DFT results

v2-sregTM predicts that In3BP4 (Amm2) (remark: doubtful: the gap is so narrow that the bands may be inverted) has a hole conductivity effective mass (directional harmonic mean) of 0.116 m₀. r2SCAN gives BaAuZn2Ga (Imm2) a calculated energy gap of 0.00 eV. MS-PBEl predicts that V2WO8 (Cm) has a hole conductivity effective mass (directional harmonic mean) of 3.178 m₀. WC gives SrLaAgIn (F-43m) a calculated energy gap of 0.00 eV. r2SCAN gives PtAu2Zn (I-4m2) a resistivity–mean free path product in the basal plane of 14.89 10⁻¹⁶ Ω m² and a (ρλ)_c of 7.962 10⁻¹⁶ Ω m². r2SCAN predicts that LaCoPoO6 (P312) (+3% biaxial strain in the (0001) plane) has an ε_s of 16.9. r2SCAN gives SrCaSc2P2O2 (Pm) a V/N of 22.6 Å^3/atom. HSE06 gives LaCaSi4 (P6/mmm) a calculated energy gap of 0.00 eV.